First-principles data

Calculations on Y4SiTe3 in Cmmm with r²SCAN+rVV10 yield an interband part of Im ε(ω) at a photon energy of 3 eV of 5.7 and an interband part of Im ε(ω) at a photon energy of 5 eV of 10.

Calculations on CaPt5B2 in Immm with DFT-r2SCAN yield an interband part of Im ε(ω) at a photon energy of 0.5 eV of 29, an interband part of Im ε(ω) at a photon energy of 0.75 eV of 29, an interband part of Im ε(ω) at a photon energy of 1 eV of 23, an interband part of Im ε(ω) at a photon energy of 1.25 eV of 23, an interband part of Im ε(ω) at a photon energy of 1.5 eV of 26 and an interband part of Im ε(ω) at a photon energy of 2 eV of 27.